{"formula": "TaZrSi", "sg": "Fmmm, no. 69", "xc": "r2SCAN", "V/N [Å^3/atom]": 17.4}